Computed values

* Ca-substituted polar orthorhombic Hf₀.₅Zr₀.₅O₂ with Ca on 3.12% of cation sites and 1.56% of the O sites vacant to compensate it, stress-free, one Zr₁₆Hf₁₅CaO₆₃ SQS, homogeneous ferroelectric reversal along the tetragonal-mediated path: r2SCAN meta-GGA (remark: the same calculation in r2SCAN+rVV10 missed its lab check; real films switch at far lower fields) intrinsic coercive field from the path's steepest slope (forward) 10.0 MV/cm, intrinsic coercive field from the path's steepest slope (backward) 8.9 MV/cm
* single Ru adatom on Ru(0001) with 25% of the surface-layer atoms replaced by Ag: transition-state theory on r2SCAN+rVV10 with PBEsol's prefactor (remark: not checked against measurements; the slab's magnetism may be an artefact; the added element's arrangement is assumed; the prefactor is assumed, and may be tenfold off) rate per path of exchange with a surface atom (25 °C) 1.4e-22 s⁻¹, rate per path of exchange with a surface atom (100 °C) 1.3e-15 s⁻¹, rate per path of exchange with a surface atom (250 °C) 1e-07 s⁻¹, rate per path of exchange with a surface atom (400 °C) 0.0026 s⁻¹
* aqueous cleavage of the Si-H bond of Si(OSiH3)(SiH3)2-H (a cluster model of silicon's native oxide) by F⁻, plus 3 explicit H2O, etchant conc. 1 M, proceeding associatively: ωB97M-V/SMD//B3LYP-D4 (remark: this method missed its lab check; no saddle was found, so a constrained structure stands in for it) Gibbs energy of the first transition state relative to the separated reactants (Si-F forms, 25 °C) 47.0 kJ/mol
* rock salt-type GaN:Sc (41.7% of cations), 0 GPa, Ga₂₈Sc₂₀N₄₈ quasirandom supercell, single configuration: r2SCAN+rVV10 mean Bader charge of Ga 1.69 e, mean Bader charge of Sc 1.92 e, mean Bader charge of N -1.78 e
* [Cu(C₅H₈NO₂)(H₂O)] dissolved in water, distorted T-shaped, singlet, ligand bound by 1 amine N and 1 carboxyl O; ligand, in any protonation state: L-prolinate: B3LYP-D4/C-PCM with no outer waters highest harmonic wavenumber 3815 cm-1
* amorphous InGaZnO₄ with a low mass density of 5.24 g cm⁻³, O atom (bonded to 2 In and 2 Zn; 3.72 Å from the defect) at interstitial H (charge -1; as a hydroxyl; nearest metals Ga at 2.5 Å, Zn at 2.5 Å, In at 2.7 Å, Zn at 3.0 Å and In at 3.1 Å): HSE06 on r2SCAN geometries (remark: such values missed their lab check; a learned potential made the glass; it may ionize in a larger cell; metals trap two of the electrons, and in HSE06 such forms are almost never as stable as charge +1; includes a lasting rearrangement of the glass) quadrupole coupling C_Q of ¹⁷O -1.83 MHz
* pristine (111) facet of Cu, ordered monolayer of the phosphonic acid C6H7O3P (R-PO(OH)2 → RPO3H* + ½ H2, R = phenyl), 4.55 molecules/nm², 2 per cell: optB88-vdW on rev-vdW-DF2 geometries (remark: not checked against measurements) reaction energy per molecule (from the uncoated surface and the gas, negative if favourable) -1.92 eV
* PH₃/θ-TaN(0001) with a full monolayer of NH on the next-layer N positions, intact molecule, surface coverage 1.12 nm^-2: r2SCAN+rVV10 (remark: not checked against measurements; an idealized termination) adsorption energy (negative if bound) -0.22 eV
* Pt5HgP [P4/mmm], r2SCAN structure: r2SCAN + Boltzmann transport with a constant mean free path (remark: this method missed its lab check; a component's sign depends on the scattering that is assumed) ordinary weak-field Hall coefficient at 295 K (negative if electron-like) (field along a) 4.60 ×10⁻¹⁰ m³/C, ordinary weak-field Hall coefficient at 295 K (negative if electron-like) (field along c) 2.42 ×10⁻¹⁰ m³/C, ordinary weak-field Hall coefficient at 295 K (negative if electron-like) (averaged over directions) 3.87 ×10⁻¹⁰ m³/C
* m-HfO₂, As interstitial defect, chemical potentials referenced to the elemental phases: rev-vdW-DF2 with HSE06 band edges (remark: a lower state may be missing; not checked against measurements) formation energy with Fermi level in mid gap 4.74 eV, most stable charge with Fermi level in mid gap 1 e
* near-interfacial V_O defect with one Cl atom added, a-Al₂O₃ on a-InGa₃Zn₂O₈, 0.7 Å into the a-Al₂O₃ from interface 1: HISS (remark: one site in one model; shallow levels aren't counted) stable charge across the gap of amorphous InGa3Zn2O8 1 e
* amorphous InGaZnO_x (In/Ga/Zn molar ratio 2/1/1), Ga atom (bonded to 4 O; 2.33 Å from the defect) at an O vacancy holding two H (charge +2; as one H on metal and a hydroxyl; the missing O was bonded to 1 In, 1 Ga and 2 Zn; nearest metals In at 1.8 Å, Zn at 2.0 Å, Zn at 2.2 Å, Ga at 2.4 Å and Zn at 3.6 Å): HSE06 on r2SCAN geometries (remark: such values missed their lab check; a learned potential made the glass) quadrupole coupling C_Q of ⁷¹Ga 21.2 MHz
* gaseous Nb(SiCl3)Cl4: ωB97X-D3(BJ) dipole moment 0.85 D
* wurtzite Al₀.₇₅Sc₀.₂₅N doped with 8.33% Y on the cation sites, (0001) layer biaxially strained by -2%, one Al₃₂Sc₁₂Y₄N₄₈ quasirandom cell, no configurational averaging: DFT (PBEsol) (remark: not checked against measurements) static permittivity perpendicular to c (at fixed strain) 10.10, static permittivity along c (at fixed strain) 12.94
* Si, Te at a substitutional site, charge +1, spin 1/2, about Td symmetry, nucleus: Si with 4 Si at 2.35 to 2.36 Å, 3.87 Å from the atom with the most spin, mean of 12 alike: DD-PBE0 on HSE06 geometries (remark: probably depends on the cell's size; sensitive to the k-mesh) net spin on the atom (in its Voronoi cell) 0.008 electrons
* gas-phase reaction Hf2I8 → 2 HfI4: ωB97M-V//PBE0-D3(BJ) (remark: not checked against measurements) dissociation enthalpy at 298 K 28.4 kJ/mol
* AlN, O interstitial defect: r2SCAN meta-GGA Bader charge of the O atom (defect charge +1) -1.08 e, Bader charge of the O atom (defect charge 0) -1.15 e, Bader charge of the O atom (defect charge -2) -1.77 e
* freestanding ZnO thin film with (112̄0) orientation and 10 cation layers derived from the wurtzite structure (P63mc), in-plane lattice constants optimized, areas taken before relaxation, unpassivated: r2SCAN+rVV10 (remark: not checked against measurements) mean cation Bader charge in cation layer 1 (counted from the surface, mean of both faces) 1.22 e, mean cation Bader charge in cation layer 2 (counted from the surface, mean of both faces) 1.26 e, mean cation Bader charge in cation layer 3 (counted from the surface, mean of both faces) 1.26 e, mean cation Bader charge in cation layer 4 (counted from the surface, mean of both faces) 1.27 e, mean cation Bader charge in cation layer 5 (counted from the surface, mean of both faces) 1.27 e
* Ge, Pt at a substitutional site, total spin moment of 1 μB in the +1 charge state and 0 μB in the 0 charge state: HSE06 hybrid DFT (remark: the spin is unsure) transition level above valence band (+1/0) 0.05 eV, transition level below conduction band (+1/0) 0.74 eV [experiment: Ge (Fd-3m): defect level below the conduction band = 0.21 eV (for Pt, electron trap, donor assignment questioned, DLTS), defect level below the conduction band = 0.17 eV (for Pt, electron trap, donor assignment questioned, DLTS)]
* H-passivated 4H-SiC(0001̄) surface with bilayer steps, reaction AlCH3(g) + H* → AlH(CH3)* (insertion in a surface bond) at a surface Si atom at a step's edge, slab model with a 2.62 nm² lateral cell: r2SCAN+rVV10 (remark: not checked against measurements) activation barrier (from the adsorbed state) 1.15 eV, transition-state energy (relative to the separated reactants) 0.66 eV, reverse barrier 1.95 eV
* Ru₇Sc₄Ge₆ [#229], r2SCAN-optimized geometry: r2SCAN + Boltzmann transport with a constant mean free path (remark: not checked against measurements) transverse orbital magnetoresistance Δρ/ρ (averaged over three axes, with field times mean free path at 100 T nm) 4.3 %, transverse orbital magnetoresistance Δρ/ρ (averaged over three axes, with field times mean free path at 1000 T nm) 88 %, longitudinal orbital magnetoresistance Δρ/ρ (averaged over three axes, with field times mean free path at 100 T nm) 2.4 %, longitudinal orbital magnetoresistance Δρ/ρ (averaged over three axes, with field times mean free path at 1000 T nm) 25 %
* reaction 8 Al(CH3CH(CH2)CH3)3(g) + RuCl2(CO)3(g) → RuAl6(s) + 2 AlCl(g) + 12 CH3CH(CH3)CH3(g) + 12 CH3C(CH2)CH3(g) + 3 CO(g): ωB97M(2) with measured sublimation enthalpies and rev-vdW-DF2's formation energy of the solid (remark: the same calculation in ωB97M-V missed its lab check) reaction enthalpy at 298 K 0.73 eV
* the reaction cyclo[CH(SiI3)CHCHCHCH]* → cyclo[CH(SiI2)CHCHCHCH]* + I* on Si-terminated PtSi(011) (axes b < a < c): r2SCAN+rVV10//rev-vdW-DF2 (remark: not checked against measurements) reaction energy (each species adsorbed separately) -1.34 eV
* Al₀.₇₅Sc₀.₂₅N, layered hexagonal, buckling suppressed by constraint, Gd dopant on 4.17% of cation sites, 0 GPa, Al₃₄Sc₁₂Gd₂N₄₈ quasirandom supercell, single configuration: DFT-LDA (remark: not checked against measurements) energy relative to the wurtzite phase 94.8 meV per formula unit